Relaxed structures from a DFT study of the reaction O-H* + GaMe3 → O-GaMe2* + CH4 (first ligand exchange) on chlorinated α-Al2O3(0001), with 5.1 terminal Cl and 5.1 bridging OH per nm²

They can include metastable forms and reference structures, such as a clean host or a free molecule. Learned potentials proposed many of the starting structures, and made any amorphous part.

A slab (Al56C2Cl14GaH19O84), relaxed in r2SCAN+rVV10 with the first 49 atoms held:
176
Lattice="12.5758 0 0 -6.2879 10.891 0 0 0 30" pbc="T T F"
Cl 7.958 1.451 6
Cl 3.473 2.996 6
Cl -1.035 4.543 6
Cl 7.07 6.114 6
Cl 2.557 7.667 6
Cl -1.926 9.218 6
Cl 6.163 10.778 6
H 1.761 1.189 7.833
H 9.84 2.75 7.829
H 5.354 4.301 7.833
H 0.86 5.86 7.831
H -3.632 7.416 7.831
H 4.453 8.972 7.831
H -0.038 10.528 7.832
Al 7.937 1.525 8.087
Al 3.446 3.079 8.087
Al -1.046 4.635 8.087
Al 7.04 6.192 8.087
Al 2.547 7.748 8.087
Al -1.944 9.303 8.087
Al 6.141 10.86 8.087
O 1.212 1.088 8.631
O 9.296 2.645 8.631
O 4.805 4.2 8.631
O 0.312 5.756 8.629
O -4.177 7.312 8.631
O 3.905 8.868 8.629
O -0.585 10.424 8.63
O 10.987 0.624 8.8
O 3.785 1.535 8.829
O 6.496 2.179 8.801
O -0.706 3.09 8.828
O 2.005 3.735 8.8
O 7.377 4.646 8.828
O -2.487 5.291 8.801
O 2.886 6.202 8.827
O 5.598 6.847 8.8
O -1.605 7.758 8.828
O 1.106 8.403 8.801
O 6.479 9.314 8.828
O -3.385 9.959 8.801
O 1.988 10.87 8.827
Al 5.338 1.126 9.641
Al 0.847 2.682 9.64
Al 8.931 4.238 9.641
Al 4.44 5.794 9.639
Al -0.051 7.349 9.64
Al -4.543 8.906 9.64
Al 3.542 10.462 9.64
Al 2.737 0.518 9.99
Al 10.818 2.076 9.982
Al 6.327 3.631 9.987
Al 1.836 5.19 9.983
Al -2.655 6.747 9.986
Al 5.426 8.3 9.985
Al 0.939 9.854 9.989
O 4.309 0.077 10.892
O 6.743 0.546 10.914
O 9.611 0.968 10.918
O -0.186 1.636 10.881
O 2.256 2.099 10.916
O 5.119 2.518 10.926
O 7.9 3.189 10.883
O 10.338 3.659 10.909
O 0.627 4.073 10.922
O 3.409 4.742 10.878
O 5.849 5.213 10.914
O 8.709 5.634 10.921
O -1.085 6.304 10.878
O 1.355 6.766 10.904
O 4.22 7.181 10.915
O 7.001 7.862 10.882
O -3.134 8.331 10.919
O -0.274 8.746 10.921
O 2.511 9.414 10.876
O 4.952 9.887 10.906
O -4.764 10.3 10.931
Al 12.555 0.006 11.736
Al 8.072 1.551 11.734
Al 3.583 3.114 11.731
Al -0.914 4.675 11.73
Al 7.172 6.231 11.733
Al 2.68 7.779 11.745
Al -1.801 9.336 11.752
Al 0.91 2.59 12.239
Al 9 4.146 12.239
Al 4.506 5.703 12.241
Al 0.019 7.258 12.241
Al -4.473 8.815 12.247
Al 3.599 10.358 12.239
Al 5.416 1.011 12.26
O 8.359 0.091 13.047
O 3.808 8.717 13.05
O 11.213 0.483 13.076
O 1.073 0.96 13.104
O 3.871 1.621 13.072
O 6.725 2.052 13.081
O 9.173 2.523 13.106
O -0.627 3.18 13.059
O 2.241 3.596 13.07
O 4.678 4.068 13.106
O 7.462 4.742 13.058
O -2.254 5.157 13.064
O 0.19 5.616 13.088
O 2.977 6.294 13.058
O 5.838 6.712 13.07
O 8.276 7.187 13.104
O -1.522 7.858 13.058
O 1.329 8.249 13.052
O 6.561 9.408 13.073
O -3.149 9.836 13.087
O -0.692 10.291 13.15
Al 2.636 0.523 13.982
Al 10.739 2.072 13.997
Al 6.252 3.637 13.993
Al 1.764 5.195 13.983
Al -2.719 6.745 14.001
Al 5.338 8.295 13.986
Al 0.933 9.801 14.112
Al 8.139 1.47 14.318
Al 3.636 3.026 14.329
Al -0.839 4.585 14.325
Al 7.24 6.145 14.328
Al 6.317 10.796 14.346
Al 2.738 7.731 14.357
Al -1.729 9.251 14.352
O 7.003 0.435 15.211
O 9.682 1.065 15.176
O 2.488 1.966 15.19
O 5.186 2.626 15.175
O -1.993 3.533 15.188
O 0.712 4.162 15.153
O 6.088 5.087 15.184
O 8.789 5.737 15.151
O 1.608 6.612 15.178
O 4.311 7.279 15.155
O -2.907 8.205 15.183
O -0.227 8.83 15.217
O 2.347 9.261 15.205
O 5.157 9.756 15.217
O -4.689 10.404 15.164
O -0.326 1.501 15.346
O 7.773 3.072 15.345
O -1.204 6.188 15.297
O 3.284 4.609 15.355
O 6.874 7.735 15.363
O -2.086 10.847 15.45
Al 3.585 10.314 15.762
Al 5.561 1.083 15.859
Al 1.032 2.615 15.882
Al 9.132 4.193 15.863
Al 4.635 5.733 15.878
Al 0.195 7.294 15.9
Al -4.347 8.852 15.884
H 11.666 1.382 16.113
H 7.23 2.968 16.145
H 2.698 4.537 16.128
H -1.694 6.072 16.129
H 6.293 7.638 16.135
H -2.714 10.766 16.187
Cl 5.928 1.436 17.988
Cl 1.011 2.643 17.985
Cl 9.083 4.295 17.962
Cl 4.628 5.796 17.982
Cl -0.035 6.908 17.963
Cl -4.321 8.987 17.985
Cl 3.541 10.5 17.983
H 0.054 9.322 18.952
Ga 7.915 0.351 19.403
H 9.59 2.213 19.811
C 0.656 9.638 19.797
H 1.338 8.83 20.059
H 7.953 2.729 20.247
C 8.657 1.9 20.271
H -0.003 9.848 20.642
H 8.838 1.618 21.31
